## Ca₂SbS (R3̄m)
r2SCAN+rVV10 results
states at the Fermi level: 0.37 per eV per atom